Calculated properties

formula & system & method & remark & result \\
\hline
the gas-phase protolysis Rh(C2H4)2Cp + HBr → Rh(C2H4)2Br + CpH & - & ωB97M-V//ωB97X-D3(BJ) & - & Eckart tunnelling factor κ at 100 °C for the highest TS 1.1; Eckart tunnelling factor κ at 200 °C for the highest TS 1; Eckart tunnelling factor κ at 300 °C for the highest TS 1; Eckart tunnelling factor κ at 400 °C for the highest TS 1 \\
gas-phase conversion of SiCl(NH2)3 to Si(NH2)4 via protonolysis by NH3 with release of HCl & - & ωB97M-V//ωB97X-D3(BJ) & - & Eckart tunnelling factor κ at 100 °C for the highest TS 1; Eckart tunnelling factor κ at 200 °C for the highest TS 1; Eckart tunnelling factor κ at 300 °C for the highest TS 1; Eckart tunnelling factor κ at 400 °C for the highest TS 1 \\
gas-phase ligand exchange W((CH3)3CN)2(N(CH3)2)2 + SiH2Cl2 → W((CH3)3CN)2(N(CH3)2)Cl + SiH2ClN(CH3)2 & - & ωB97M-V//ωB97X-D3(BJ) & - & Eckart tunnelling factor κ at 100 °C for the highest TS 1; Eckart tunnelling factor κ at 200 °C for the highest TS 1; Eckart tunnelling factor κ at 300 °C for the highest TS 1; Eckart tunnelling factor κ at 400 °C for the highest TS 1 \\
gas-phase protolysis Pt(MeCp)(CH3)3 + PH3 → Pt(MeCp)(CH3)2(PH2) + CH4 & - & ωB97M-V//ωB97X-D3(BJ) & - & Eckart tunnelling factor κ at 100 °C for the highest TS 2.1; Eckart tunnelling factor κ at 200 °C for the highest TS 1.6; Eckart tunnelling factor κ at 300 °C for the highest TS 1.3; Eckart tunnelling factor κ at 400 °C for the highest TS 1.2 \\
ligand redistribution ReF6(g) + TiCl4(g) → ReClF5(g) + TiCl3F(g) & - & ωB97M-V//ωB97X-D3(BJ) & - & Eckart tunnelling factor κ at 100 °C for the highest TS 1; Eckart tunnelling factor κ at 200 °C for the highest TS 1; Eckart tunnelling factor κ at 300 °C for the highest TS 1; Eckart tunnelling factor κ at 400 °C for the highest TS 1 \\
Rh(CH2CHCH2)(CO)2 + SiH4 → RhH(CH2CHCH2)(SiH3)(CO)2 (gas phase, oxidative addition) & - & ωB97M-V//ωB97X-D3(BJ) & - & Eckart tunnelling factor κ at 100 °C for the highest TS 1; Eckart tunnelling factor κ at 200 °C for the highest TS 1; Eckart tunnelling factor κ at 300 °C for the highest TS 1; Eckart tunnelling factor κ at 400 °C for the highest TS 1 \\
gas-phase conversion of BCl(NH2)2 to B(NH2)3 via protonolysis by NH3 with release of HCl & - & ωB97M-V//ωB97X-D3(BJ) & - & Eckart tunnelling factor κ at 100 °C for the highest TS 1; Eckart tunnelling factor κ at 200 °C for the highest TS 1; Eckart tunnelling factor κ at 300 °C for the highest TS 1; Eckart tunnelling factor κ at 400 °C for the highest TS 1 \\
abstraction Al(C2H5)3(g) + O(g) → Al(CH3CH)(C2H5)2(g) + OH(g) & - & ωB97M-V//ωB97X-D3(BJ) & - & Eckart tunnelling factor κ at 100 °C for the highest TS 1; Eckart tunnelling factor κ at 200 °C for the highest TS 1; Eckart tunnelling factor κ at 300 °C for the highest TS 1; Eckart tunnelling factor κ at 400 °C for the highest TS 1 \\
gas-phase conversion of ZrF3I to ZrF2I2 via protonolysis by HI with release of HF & - & ωB97M-V//ωB97X-D3(BJ) & - & Eckart tunnelling factor κ at 100 °C for the highest TS 1; Eckart tunnelling factor κ at 200 °C for the highest TS 1; Eckart tunnelling factor κ at 300 °C for the highest TS 1; Eckart tunnelling factor κ at 400 °C for the highest TS 1 \\
the gas-phase oxidative addition Mo(CH2CHCHCH2)2 + H2O → MoH(CH2CHCHCH2)2(OH) & - & ωB97M-V//ωB97X-D3(BJ) & - & Eckart tunnelling correction κ at 100 °C for the highest transition state in the singlet channel 3.3; Eckart tunnelling correction κ at 200 °C for the highest transition state in the singlet channel 2; Eckart tunnelling correction κ at 300 °C for the highest transition state in the singlet channel 1.6; Eckart tunnelling correction κ at 400 °C for the highest transition state in the singlet channel 1.4 \\
gas-phase oxidative addition RhCp + H2S → RhHCp(SH) & - & ωB97M-V//ωB97X-D3(BJ) & - & Eckart tunnelling correction κ (triplet path, highest transition state, 100 °C) 1; Eckart tunnelling correction κ (triplet path, highest transition state, 200 °C) 1; Eckart tunnelling correction κ (triplet path, highest transition state, 300 °C) 1; Eckart tunnelling correction κ (triplet path, highest transition state, 400 °C) 1 \\
gas-phase conversion of MoBr4 to MoBr3Cl via protonolysis by HCl with release of HBr & - & ωB97M-V//ωB97X-D3(BJ) & - & Eckart tunnelling factor κ at 100 °C for the highest TS 1; Eckart tunnelling factor κ at 200 °C for the highest TS 1; Eckart tunnelling factor κ at 300 °C for the highest TS 1; Eckart tunnelling factor κ at 400 °C for the highest TS 1 \\
gas-phase protonolysis Al(CH3CH(CH3)O)(CH3)2 + CH3SH → Al(CH3CH(CH3)O)(CH3S)(CH3) + CH4 & - & ωB97M-V//ωB97X-D3(BJ) & - & Eckart tunnelling factor κ at 100 °C for the highest TS 2.7; Eckart tunnelling factor κ at 200 °C for the highest TS 1.8; Eckart tunnelling factor κ at 300 °C for the highest TS 1.5; Eckart tunnelling factor κ at 400 °C for the highest TS 1.3 \\
the gas-phase protolysis Ta(CH3O)5 + HI → Ta(CH3O)4I + CH3OH & - & ωB97M-V//ωB97X-D3(BJ) & - & Eckart tunnelling factor κ at 100 °C for the highest TS 1; Eckart tunnelling factor κ at 200 °C for the highest TS 1; Eckart tunnelling factor κ at 300 °C for the highest TS 1; Eckart tunnelling factor κ at 400 °C for the highest TS 1 \\
ligand redistribution ReF6(g) + SiH2Cl2(g) → ReClF5(g) + SiH2ClF(g) & - & ωB97M-V//ωB97X-D3(BJ) & - & Eckart tunnelling factor κ at 100 °C for the highest TS 1; Eckart tunnelling factor κ at 200 °C for the highest TS 1; Eckart tunnelling factor κ at 300 °C for the highest TS 1; Eckart tunnelling factor κ at 400 °C for the highest TS 1 \\
the gas-phase ligand exchange SiCl3CH2CH3 + Zn(C2H5)2 → SiCl2(CH2CH3)2 + Zn(C2H5)Cl & - & ωB97M-V//ωB97X-D3(BJ) & - & Eckart tunnelling factor κ at 100 °C for the highest TS 1; Eckart tunnelling factor κ at 200 °C for the highest TS 1; Eckart tunnelling factor κ at 300 °C for the highest TS 1; Eckart tunnelling factor κ at 400 °C for the highest TS 1 \\
gas-phase abstraction Ti(CH3)2Cp2 + CH3 → Ti(CH2)(CH3)Cp2 + CH4 & - & ωB97M-V//ωB97X-D3(BJ) & - & Eckart tunnelling factor κ at 100 °C for the highest TS 7.8; Eckart tunnelling factor κ at 200 °C for the highest TS 3.3; Eckart tunnelling factor κ at 300 °C for the highest TS 2.2; Eckart tunnelling factor κ at 400 °C for the highest TS 1.8 \\
Rh(hfac)(CO) + CH4 → RhH(hfac)(CH3)(CO) (gas phase, oxidative addition) & hfac: hexafluoroacetylacetonate & ωB97M-V//ωB97X-D3(BJ) & - & Eckart tunnelling factor κ at 100 °C for the highest TS 1; Eckart tunnelling factor κ at 200 °C for the highest TS 1; Eckart tunnelling factor κ at 300 °C for the highest TS 1; Eckart tunnelling factor κ at 400 °C for the highest TS 1 \\
gas-phase conversion of Sn(CH3)4 to Sn(NH2NH)(CH3)3 via protonolysis by N2H4 with release of CH4 & - & ωB97M-V//ωB97X-D3(BJ) & - & Eckart tunnelling factor κ at 100 °C for the highest TS 2.1; Eckart tunnelling factor κ at 200 °C for the highest TS 1.5; Eckart tunnelling factor κ at 300 °C for the highest TS 1.3; Eckart tunnelling factor κ at 400 °C for the highest TS 1.2 \\
gas-phase conversion of HfCl2F2 to HfClF3 via protonolysis by HF with release of HCl & - & ωB97M-V//ωB97X-D3(BJ) & - & Eckart tunnelling factor κ at 100 °C for the highest TS 1; Eckart tunnelling factor κ at 200 °C for the highest TS 1; Eckart tunnelling factor κ at 300 °C for the highest TS 1; Eckart tunnelling factor κ at 400 °C for the highest TS 1 \\
gas-phase abstraction Sc(Me-amd)Cp2 + CH3 → Sc(CH3NC(CH3)NCH2)Cp2 + CH4 & Me-amd: N,N'-dimethylacetamidinate & ωB97M-V//ωB97X-D3(BJ) & - & Eckart tunnelling factor κ at 100 °C for the highest TS 4.2; Eckart tunnelling factor κ at 200 °C for the highest TS 2.4; Eckart tunnelling factor κ at 300 °C for the highest TS 1.8; Eckart tunnelling factor κ at 400 °C for the highest TS 1.5 \\
gas-phase abstraction reaction of Ta(CH3O)5 with CH3 to give Ta(CH3O)4(HCHO) and CH4 & - & ωB97M-V//ωB97X-D3(BJ) & - & Eckart tunnelling factor κ at 100 °C for the highest TS 9; Eckart tunnelling factor κ at 200 °C for the highest TS 3.6; Eckart tunnelling factor κ at 300 °C for the highest TS 2.4; Eckart tunnelling factor κ at 400 °C for the highest TS 1.9 \\
the gas-phase abstraction Si(CH3)3(N(CH3)2) + CF3 → Si(CH3)3(N(CH2)(CH3)) + CHF3 & - & ωB97M-V//ωB97X-D3(BJ) & - & Eckart tunnelling factor κ at 100 °C for the highest TS 1.5; Eckart tunnelling factor κ at 200 °C for the highest TS 1.3; Eckart tunnelling factor κ at 300 °C for the highest TS 1.2; Eckart tunnelling factor κ at 400 °C for the highest TS 1.2 \\
the gas-phase insertion Ru(CH3)Cp(CO)2 + SiF2 → Ru(SiF2CH3)Cp(CO)2 & - & ωB97M-V//ωB97X-D3(BJ) & - & Eckart tunnelling factor κ at 100 °C for the highest TS 1; Eckart tunnelling factor κ at 200 °C for the highest TS 1; Eckart tunnelling factor κ at 300 °C for the highest TS 1; Eckart tunnelling factor κ at 400 °C for the highest TS 1 \\
the gas-phase ligand exchange W(CH3)3F3 + Al(CH3)3 → W(CH3)4F2 + Al(CH3)2F & - & ωB97M-V//ωB97X-D3(BJ) & - & Eckart tunnelling factor κ at 100 °C for the highest TS 1; Eckart tunnelling factor κ at 200 °C for the highest TS 1; Eckart tunnelling factor κ at 300 °C for the highest TS 1; Eckart tunnelling factor κ at 400 °C for the highest TS 1 \\
gas-phase oxidative addition Mo(EtCp)2 + CH3OH → MoH(CH3O)(EtCp)2 & - & ωB97M-V//ωB97X-D3(BJ) & - & Eckart tunnelling correction κ at 100 °C for the highest transition state in the singlet channel 3.7; Eckart tunnelling correction κ at 200 °C for the highest transition state in the singlet channel 2.2; Eckart tunnelling correction κ at 300 °C for the highest transition state in the singlet channel 1.7; Eckart tunnelling correction κ at 400 °C for the highest transition state in the singlet channel 1.4 \\
gas-phase protolysis Pt(CH3)2(NH2)Cp + NH3 → Pt(CH3)(NH2)2Cp + CH4 & - & ωB97M-V//ωB97X-D3(BJ) & - & Eckart tunnelling factor κ at 100 °C for the highest TS 5.1; Eckart tunnelling factor κ at 200 °C for the highest TS 2.4; Eckart tunnelling factor κ at 300 °C for the highest TS 1.8; Eckart tunnelling factor κ at 400 °C for the highest TS 1.5 \\
the gas-phase protolysis WO(OH)Cl3 + H2O → WO(OH)2Cl2 + HCl & - & ωB97M-V//ωB97X-D3(BJ) & - & Eckart tunnelling factor κ at 100 °C for the highest TS 1.2; Eckart tunnelling factor κ at 200 °C for the highest TS 1.1; Eckart tunnelling factor κ at 300 °C for the highest TS 1.1; Eckart tunnelling factor κ at 400 °C for the highest TS 1.1 \\
gas-phase oxidative addition Cu(acac) + N2H4 → Cu(acac)(NH2)2 & acac: acetylacetonate & ωB97M-V//ωB97X-D3(BJ) & spin-contaminated & Eckart tunnelling factor κ at 100 °C for the highest TS 1.5; Eckart tunnelling factor κ at 200 °C for the highest TS 1.3; Eckart tunnelling factor κ at 300 °C for the highest TS 1.2; Eckart tunnelling factor κ at 400 °C for the highest TS 1.1 \\
gas-phase protolysis SiH(N(CH3)2)3 + PH3 → CH3N(CH3)Si(N(CH3)2)(PH2)N(CH3)CH3 + H2 & - & ωB97M-V//ωB97X-D3(BJ) & - & Eckart tunnelling factor κ at 100 °C for the highest TS 3.5; Eckart tunnelling factor κ at 200 °C for the highest TS 2; Eckart tunnelling factor κ at 300 °C for the highest TS 1.6; Eckart tunnelling factor κ at 400 °C for the highest TS 1.4 \\